GGA-PBEsol run on TiNi2Pt2 (P2/c), 2 + 2 superlattice finished: E_form = -0.22 eV per atom